DFT results

Formula; Space group; Case; Method; Remark; Result
Al solute at the Σ9 (221)[1-10] STGB in bcc Mo; -; 1.12 solute atoms per nm²; PBEsol; the same calculation in r2SCAN missed its lab check; ΔE_seg of the lowest-energy segregation site vs. the most stable bulk Mo site (negative = favourable) -0.43 eV
AlAs; #216; in tension along [110], other stresses relaxed; PBEsol; not checked against measurements; engineering tensile strain at peak stress 20 %
monoclinic ZrO2; -; sulfur at the oxygen position (S_O), on the O site with 3 Zr neighbours at a mean 2.09 Å, net spin 1 μB at charge +1 and 0 μB at charge 0; HISS + one-dimensional multiphonon theory with HSE06 coupling; "it has rearranged away from the named sites; one charge is never the lowest (negative U); the host also self-traps holes; from an extrapolated curve; depends on where the coupling is taken; such values missed their lab check badly, and real capture can be far faster"; direct multiphonon hole capture cross-section at room temperature, charge state 0 6.4e-18 cm²
clean (111) facet of Ir; -; H2 adsorbed, 1.02 nm² cell; rev-vdW-DF2//r2SCAN+rVV10; this method missed its lab check on desorption; molecular adsorption energy, E(surface + molecule) − E(surface) − E(molecule) -0.04 eV